| crystal | functional | remark | formation energy [eV/atom] |
|---|---|---|---|
| amorphous Si53Al47 oxide | r²SCAN | a learned potential made the glass | -2.974 |
| amorphous Si-Sc-Mg-Al-O-N (cation ratio Si:Sc:Mg:Al = 68:14:10:8, N/(N+O) = 0.23) | r²SCAN | a learned potential made the glass | -2.554 |
| amorphous La-Si-Mg-Ti-O-N (cation ratio La:Si:Mg:Ti = 36:36:22:6, N/(N+O) = 0.23) | r²SCAN | a learned potential made the glass | -2.797 |
| amorphous Ge–As–Se (7 at.% Ge, 21 at.% As and 72 at.% Se) | r2SCAN+D3 | a learned potential made the glass | -0.036 |
| amorphous Si₀.₄₅Ta₀.₃₃Al₀.₂₂Ox | r²SCAN | a learned potential made the glass | -2.950 |
| amorphous SiLaOx (Si:La = 90:10) | r²SCAN | a learned potential made the glass | -2.982 |
| amorphous SiMgTiOx (Si:Mg:Ti = 79:11:10) | r²SCAN | a learned potential made the glass | -2.929 |
| amorphous Si47Ta33Sc20 oxide | r²SCAN | a learned potential made the glass | -3.047 |